| Crystal | Space group | System | Theory | Remark | Result |
|---|---|---|---|---|---|
| tetragonal SrNi2Ge2 | I4/mmm | r2SCAN-relaxed structure | HSE06 | - | product of bulk resistivity and electron mean free path for current along a, with constant mean free path 9.30 ×10⁻¹⁶ Ω m²; ρλ along the c axis at constant λ 14.3 ×10⁻¹⁶ Ω m²; resistivity-mean free path product ρλ in the constant-λ approximation (from the orientationally averaged conductivity) 10.5 ×10⁻¹⁶ Ω m² |
| trigonal RhGe4 | P3_121 | r2SCAN-relaxed structure | r2SCAN | - | product of bulk resistivity and electron mean free path for current along a, with constant mean free path 46.5 ×10⁻¹⁶ Ω m²; ρλ along the c axis at constant λ 21.1 ×10⁻¹⁶ Ω m²; resistivity-mean free path product ρλ in the constant-λ approximation (from the orientationally averaged conductivity) 33.2 ×10⁻¹⁶ Ω m² |
| Li2AgSn | Fm-3m | r2SCAN structure | r2SCAN | the lattice has imaginary phonons at 295 K in one or more functionals | ρ₀λ product (constant mean free path approximation) 10.5 ×10⁻¹⁶ Ω m² |
| trigonal platinum dibismuthide | P31m | r2SCAN-relaxed structure | LAK | without dispersion, so weakly bound layers or chains may lie too far apart | product of bulk resistivity and electron mean free path for current along a, with constant mean free path 31.2 ×10⁻¹⁶ Ω m²; ρλ along the c axis at constant λ 25.3 ×10⁻¹⁶ Ω m²; resistivity-mean free path product ρλ in the constant-λ approximation (from the orientationally averaged conductivity) 28.9 ×10⁻¹⁶ Ω m² |
| hexagonal Nb5Si3B | P6_3/mcm | r2SCAN-relaxed structure | HSE06 | - | product of bulk resistivity and electron mean free path for current along a, with constant mean free path 18.0 ×10⁻¹⁶ Ω m²; ρλ along the c axis at constant λ 14.6 ×10⁻¹⁶ Ω m²; resistivity-mean free path product ρλ in the constant-λ approximation (from the orientationally averaged conductivity) 16.7 ×10⁻¹⁶ Ω m² |
| YAuIn | P-62m | r2SCAN structure | HSE06 | - | product of bulk resistivity and electron mean free path for current along a, with constant mean free path 66.5 ×10⁻¹⁶ Ω m²; ρλ along the c axis at constant λ 10.6 ×10⁻¹⁶ Ω m²; resistivity-mean free path product ρλ in the constant-λ approximation (from the orientationally averaged conductivity) 24.2 ×10⁻¹⁶ Ω m² |
| monoclinic CaPtSi | P2_1/c | r2SCAN-relaxed structure, b < a < c | PBEsol | - | resistivity-mean free path product ρλ in the constant-λ approximation (from the orientationally averaged conductivity) 34.5 ×10⁻¹⁶ Ω m² |
| L12 Pt3In | Pm-3m | r2SCAN structure | r2SCAN | - | ρ₀λ product (constant mean free path approximation) 9.75 ×10⁻¹⁶ Ω m² |
| monoclinic Hf4CuSi4 | C2/m | r2SCAN-relaxed structure, b < c < a | PBEsol | - | resistivity-mean free path product ρλ in the constant-λ approximation (from the orientationally averaged conductivity) 21.2 ×10⁻¹⁶ Ω m² |
| orthorhombic ScPtZn | Cmcm | structure optimized with r2SCAN, axes chosen so that b > c > a | r2SCAN + SOC | - | product of bulk resistivity and electron mean free path for current along a, with constant mean free path 11.5 ×10⁻¹⁶ Ω m²; ρλ along the b axis at constant λ 19.6 ×10⁻¹⁶ Ω m²; ρλ along the c axis at constant λ 15.0 ×10⁻¹⁶ Ω m²; resistivity-mean free path product ρλ in the constant-λ approximation (from the orientationally averaged conductivity) 14.7 ×10⁻¹⁶ Ω m² |
| LaPd5 | P6/mmm | r2SCAN structure | r2SCAN + SOC | - | product of bulk resistivity and electron mean free path for current along a, with constant mean free path 15.6 ×10⁻¹⁶ Ω m²; ρλ along the c axis at constant λ 8.42 ×10⁻¹⁶ Ω m²; resistivity-mean free path product ρλ in the constant-λ approximation (from the orientationally averaged conductivity) 12.2 ×10⁻¹⁶ Ω m² |
| cubic HfMo2 | Fd-3m | - | HSE06 | not checked against measurements | ρ₀λ product (constant mean free path approximation) 12.9 ×10⁻¹⁶ Ω m² |
| L12 PdCu3 | Pm-3m | r2SCAN structure | r2SCAN + SOC | - | ρ₀λ product (constant mean free path approximation) 8.30 ×10⁻¹⁶ Ω m² |
| B1 scandium antimonide | - | r2SCAN-relaxed structure | HSE06 | without dispersion, so weakly bound layers or chains may lie too far apart | ρ₀λ product (constant mean free path approximation) 56.5 ×10⁻¹⁶ Ω m² |
| cubic Pd3Bi2S2 | I2_13 | r2SCAN-relaxed structure | r2SCAN | - | ρ₀λ product (constant mean free path approximation) 29.5 ×10⁻¹⁶ Ω m² |
| cubic SrPd3O4 | Pm-3n | r2SCAN-relaxed structure | r2SCAN | it has a gap, or nearly one, in some functional, so may be no metal | ρ₀λ product (constant mean free path approximation) 111 ×10⁻¹⁶ Ω m² |
| hexagonal niobium monosulfide | P-6m2 | - | RPBE | not checked against measurements | product of bulk resistivity and electron mean free path for current along a, with constant mean free path 9.65 ×10⁻¹⁶ Ω m²; ρλ along the c axis at constant λ 6.24 ×10⁻¹⁶ Ω m²; direction-averaged ρ₀λ product (constant mean free path approximation) 8.16 ×10⁻¹⁶ Ω m² |
| half-Heusler MgCuSn | - | r2SCAN-relaxed structure | r2SCAN | - | ρ₀λ product (constant mean free path approximation) 10.7 ×10⁻¹⁶ Ω m² |
| hexagonal Li2Ni12P7 | P-6 | r2SCAN-relaxed structure | LAK | - | product of bulk resistivity and electron mean free path for current along a, with constant mean free path 25.5 ×10⁻¹⁶ Ω m²; ρλ along the c axis at constant λ 12.0 ×10⁻¹⁶ Ω m²; resistivity-mean free path product ρλ in the constant-λ approximation (from the orientationally averaged conductivity) 18.6 ×10⁻¹⁶ Ω m² |
| D019 MoRh3 | P63/mmc | r2SCAN structure | r2SCAN + SOC | - | product of bulk resistivity and electron mean free path for current along a, with constant mean free path 9.91 ×10⁻¹⁶ Ω m²; ρλ along the c axis at constant λ 7.87 ×10⁻¹⁶ Ω m²; resistivity-mean free path product ρλ in the constant-λ approximation (from the orientationally averaged conductivity) 9.12 ×10⁻¹⁶ Ω m² |
| Pd16S7 | I-43m | r2SCAN structure | HSE06 | - | ρ₀λ product (constant mean free path approximation) 30.3 ×10⁻¹⁶ Ω m² |
| monoclinic Cu5Sn2S7 | C2 | r2SCAN-relaxed structure, b < c < a | LAK | - | resistivity-mean free path product ρλ in the constant-λ approximation (from the orientationally averaged conductivity) 36.5 ×10⁻¹⁶ Ω m² |
| orthorhombic Zr2Al3 | Fdd2 | DFT-r2SCAN optimised structure, c0 < a0 < b0 | r2SCAN + SOC | - | product of bulk resistivity and electron mean free path for current along a, with constant mean free path 22.2 ×10⁻¹⁶ Ω m²; ρλ along the b axis at constant λ 28.5 ×10⁻¹⁶ Ω m²; ρλ along the c axis at constant λ 14.0 ×10⁻¹⁶ Ω m²; resistivity-mean free path product ρλ in the constant-λ approximation (from the orientationally averaged conductivity) 19.8 ×10⁻¹⁶ Ω m² |
| hexagonal LaGa2 | P6/mmm | r2SCAN-relaxed structure | LAK | the lattice has imaginary phonons at 295 K in one or more functionals | product of bulk resistivity and electron mean free path for current along a, with constant mean free path 16.5 ×10⁻¹⁶ Ω m²; ρλ along the c axis at constant λ 22.9 ×10⁻¹⁶ Ω m²; resistivity-mean free path product ρλ in the constant-λ approximation (from the orientationally averaged conductivity) 18.2 ×10⁻¹⁶ Ω m² |
| nickeline (NiAs) | P63/mmc | - | HSE06 | not checked against measurements; the lattice has imaginary phonons at 295 K in one or more functionals | product of bulk resistivity and electron mean free path for current along a, with constant mean free path 9.39 ×10⁻¹⁶ Ω m²; ρλ along the c axis at constant λ 8.60 ×10⁻¹⁶ Ω m²; direction-averaged ρ₀λ product (constant mean free path approximation) 9.11 ×10⁻¹⁶ Ω m² |
| Ca2Pd3Ge | R-3m | - | LAK | not checked against measurements | product of bulk resistivity and electron mean free path for current along a, with constant mean free path 32.9 ×10⁻¹⁶ Ω m²; ρλ along the c axis at constant λ 16.8 ×10⁻¹⁶ Ω m²; direction-averaged ρ₀λ product (constant mean free path approximation) 25.0 ×10⁻¹⁶ Ω m² |
| cubic IrSn2 | Fm-3m | r2SCAN-relaxed structure | HSE06 | - | ρ₀λ product (constant mean free path approximation) 12.2 ×10⁻¹⁶ Ω m² |
| Bi2Nb3S6 | P63/mcm | r2SCAN structure | LAK | - | product of bulk resistivity and electron mean free path for current along a, with constant mean free path 28.5 ×10⁻¹⁶ Ω m²; ρλ along the c axis at constant λ 53.2 ×10⁻¹⁶ Ω m²; resistivity-mean free path product ρλ in the constant-λ approximation (from the orientationally averaged conductivity) 33.7 ×10⁻¹⁶ Ω m² |
| rhombohedral La3Pt2 | R-3 | r2SCAN-relaxed structure | PBEsol | - | product of bulk resistivity and electron mean free path for current along a, with constant mean free path 27.1 ×10⁻¹⁶ Ω m²; ρλ along the c axis at constant λ 26.5 ×10⁻¹⁶ Ω m²; resistivity-mean free path product ρλ in the constant-λ approximation (from the orientationally averaged conductivity) 26.9 ×10⁻¹⁶ Ω m² |
| α-PdBi2 | - | r2SCAN-relaxed structure, b < c < a | r2SCAN + SOC | - | resistivity-mean free path product ρλ in the constant-λ approximation (from the orientationally averaged conductivity) 23.2 ×10⁻¹⁶ Ω m² |
| orthorhombic Rh2Si | Pnma | - | PBEsol | not checked against measurements | product of bulk resistivity and electron mean free path for current along a, with constant mean free path 13.0 ×10⁻¹⁶ Ω m²; ρλ along the b axis at constant λ 15.0 ×10⁻¹⁶ Ω m²; ρλ along the c axis at constant λ 11.8 ×10⁻¹⁶ Ω m²; direction-averaged ρ₀λ product (constant mean free path approximation) 13.1 ×10⁻¹⁶ Ω m² |
| Zr2NiP | P21/m | r2SCAN structure, axes b < a < c | r2SCAN | - | resistivity-mean free path product ρλ in the constant-λ approximation (from the orientationally averaged conductivity) 18.1 ×10⁻¹⁶ Ω m² |